r2SCAN run on La3Al4 (space group Immm) finished: interband ε2 (3 eV) = 8.8, interband ε2 (5 eV) = 9.1
r2SCAN run on ScMoMn₄ (space group F-43m) finished: interband ε2 (0.5 eV) = 60, interband ε2 (0.75 eV) = 44, interband ε2 (1 eV) = 39, interband ε2 (1.25 eV) = 34, interband ε2 (1.5 eV) = 31, interband ε2 (2 eV) = 26
r2SCAN run on Cr₂RuN (space group R3m) finished: interband ε2 (0.5 eV) = 88, interband ε2 (0.75 eV) = 57, interband ε2 (1 eV) = 48, interband ε2 (1.25 eV) = 42, interband ε2 (1.5 eV) = 39, interband ε2 (2 eV) = 37
r2SCAN run on CaZn₂Ge₂ (space group P4/nmm) finished: interband ε2 (3 eV) = 22, interband ε2 (5 eV) = 6.7
r2SCAN run on TiNb₂B₄ (space group Immm) finished: interband ε2 (3 eV) = 17, interband ε2 (5 eV) = 12
r2SCAN run on MoCoP₂ (space group Pnma) finished: interband ε2 (3 eV) = 17, interband ε2 (5 eV) = 15
r2SCAN run on Ir₂CrAl (space group P4/mmm) finished: interband ε2 (0.5 eV) = 41, interband ε2 (0.75 eV) = 43, interband ε2 (1 eV) = 30, interband ε2 (1.25 eV) = 30, interband ε2 (1.5 eV) = 35, interband ε2 (2 eV) = 23
r2SCAN run on Ti₂IrN (space group R-3m) finished: interband ε2 (3 eV) = 15, interband ε2 (5 eV) = 12